Simulation summary

Task: estimate the PBEsol result for Si5C3 (space group R3m) (+1% uniaxial strain along [0001]).
Answer: density of states within about 0.2 eV of the Fermi energy 0.231 states/eV per atom, E_strained − E_unstrained 0.879 meV/atom and uniaxial stress (+ tensile, − compressive) 1.557 GPa